| formula | space group | functional | absorption of a small sphere in water (400 to 700 nm) [μm²/μm³] | absorption of a small sphere in water (700 to 1350 nm) [μm²/μm³] |
|---|---|---|---|---|
| orthorhombic Ca6Au5Ga | No. 71 | r2SCAN | 42 | 2.9 |
| tetragonal RuRh2Al3 | No. 123 | r2SCAN | 19 | 7.8 |